When the (110) surface of CdSiN2 [I-42d] (t_film = 6.7 Å) is calculated with DFT (r2SCAN), the conduction band minimum below the vacuum level is 3.95 eV.

We ran hybrid DFT (HSE06) on the (0001) surface of NiMgO3 [R-3] (t_film = 9.0 Å) and found that its conduction band minimum below the vacuum level is 5.74 eV.

We ran hybrid DFT (HSE06) on a (001)-cut slab of TlCO2H (t ≈ 9 Å, outermost O atoms replaced with S) and found that its conduction band minimum below the vacuum level is 3.32 eV.

We ran hybrid DFT (HSE06) on the (001) surface of RbReO4 [I41/a] (9.7 Å film) and found that its conduction band minimum below the vacuum level is 2.69 eV.